First-principles data

interstitial H near the interface of Si2N2O on Si(001), 0.8 Å into the amorphous Si2N2O from interface 1, bonded to 1 Si at charge +1, bonded to 1 Si at charge -1 / HSE06 (remark: one site in one model; includes a wider rearrangement of the stack; this method missed its lab check) / effective correlation energy U (charge 0): 0.27 eV
V_As defect in the interface region of Al2O3 on In0.5Ga0.5As(110), 0.6 Å into the In0.5Ga0.5As from interface 1, the upper (110) face of In0.5Ga0.5As against Al2O3, at a site bonded to 1 Al + 2 Ga + 1 In / HISS (remark: one site in one model; the same calculation in HSE06 missed its lab check) / effective correlation energy U (charge +2): -0.38 eV / effective correlation energy U (charge +1): 1.04 eV
interstitial H near the interface of amorphous HfO2 on monolayer MoS2, 0.4 Å into the monolayer MoS2 from interface 2, bonded to 1 O at charge +1, bonded to 1 Hf at charge -1 / HSE06+D3(BJ) (remark: one site in one model; this method missed its lab check) / effective correlation energy U (charge 0): -2.51 eV
Pt on Si's site near the interface of pseudomorphic Si0.75Ge0.25 on Si(001), 2.1 Å into the Si0.75Ge0.25 from interface 1, at a site bonded to 4 Si / r²SCAN (remark: one site in one model) / effective correlation energy U (charge 0): 0.52 eV / effective correlation energy U (charge -1): 0.24 eV
interstitial O in a non-crystalline In-Ga-Zn mixed oxide (In:Ga:Zn = 3:1:1 by moles of metal), where at net charge 0 the defect is a peroxide dumbbell, its two O ends bound to In at 2.26/2.29/2.31 Å and 2.27/2.28 Å respectively / HSE06 (remark: a learned potential made the glass; not checked against measurements, and a related check on crystals missed; a single hole may be bound too weakly; one site in one model; includes a lasting rearrangement of the glass) / effective correlation energy U: -0.49 eV
interstitial O near the interface of amorphous Al2O3 on amorphous InGaZn4O7, 0.7 Å into the amorphous Al2O3 from interface 1, bonded to 1 Al + 3 Zn at charge +1, bonded to 1 Al + 1 Ga + 1 Zn at charge -2 / r²SCAN (remark: one site in one model; the defect moves or rebonds away from this site; not converged with the cell's size; its depth differs with its charge; the same calculation in HSE06 missed its lab check) / effective correlation energy U (charge 0): -0.04 eV
interstitial O near the interface of amorphous HfO2 on amorphous Al2O3, 5.8 Å into the amorphous HfO2 from interface 1, bonded to 3 Hf + 1 O at charge +2, bonded to 4 Hf at charge -2 / TASK (remark: one site in one model; includes a wider rearrangement of the stack; the defect moves or rebonds away from this site; not converged with the cell's size; its depth differs with its charge; the same calculation in HSE06 missed its lab check) / effective correlation energy U (charge 0): 0.46 eV / effective correlation energy U (charge -1): -0.31 eV
V_Ga near the Si3N4/Al0.25Ga0.75N interface on the polar faces of Al0.25Ga0.75N, interface 2: N-polar Al0.25Ga0.75N(000-1) against Si3N4, site 3.9 Å into Al0.25Ga0.75N with 4 N neighbours / r²SCAN (remark: one site in one model; the defect moves or rebonds away from this site; the same calculation in HSE06 missed its lab check) / effective correlation energy U (charge +2): -0.88 eV / effective correlation energy U (charge +1): 0.89 eV